one-shot HSE06 on r2SCAN+rVV10 orbitals and geometries run on a free-standing (001) film of 6 cation layers cut from antipolar orthorhombic (Pbca) HfO2, indexed on a 10.0 × 5.2 × 5.0 Å cell, bare, doped with 1 La for Hf and 1 interstitial H per 52 Å² cell, dopants in the second cation layer (remark: not checked against measurements; includes a move of the H to the surface) finished: doping reaction energy (reactants: H2O and hexagonal La2O3, by-product: monoclinic HfO2) = -0.544 eV per La
PBEsol on r2SCAN+rVV10 geometries run on a free-standing (001) film of 6 cation layers cut from monoclinic (P21/c) ZrO2, 2×1 cell, bare, doped with 1 La for Zr and 1 interstitial H per 54 Å² cell, dopants in the middle layers (remark: not checked against measurements) finished: doping reaction energy (reactants: H2O and hexagonal La2O3, by-product: monoclinic ZrO2) = 0.166 eV per La, absolute change on doping in the vacuum-level difference between the two faces = 0.15 eV
PBEsol on r2SCAN+rVV10 geometries run on free-standing (101) slab of tetragonal (P42/nmc) Hf0.5Zr0.5O2 with 6 cation layers, indexed on a 3.6 × 3.6 × 5.2 Å cell, Hf and Zr in alternate planes, bare, doped with 1 La for Hf and 1 F for O per 45 Å² cell, dopants in the outermost cation layer (remark: not checked against measurements; the doped film is only metastable) finished: solution energy of lanthanum for host + hexagonal La2O3 + HF → La-doped host + monoclinic HfO2 + H2O = -2.810 eV per La, dopant-induced shift in the vacuum-level step ΔE_vac (dopant side minus far side) = -0.44 eV